{"formula": "non-crystalline In–Ga–Zn oxide with [In]:[Ga]:[Zn] = 2:1:1", "case": "O atom (bonded to 3 In and 1 Ga; 2.83 Å from the defect) at an O vacancy holding one H (charge -1; as H on metal; the missing O was bonded to 4 In; nearest metals In at 1.9 Å, In at 2.4 Å, In at 2.7 Å, In at 2.9 Å and In at 3.5 Å)", "xc": "HSE06 on r2SCAN geometries", "remark": "such values missed their lab check; a learned potential made the glass; it may ionize in a larger cell; metals trap two of the electrons, and in HSE06 such forms are almost never as stable as charge +1", "C_Q (e²qQ/h) of ¹⁷O [MHz]": 2.58}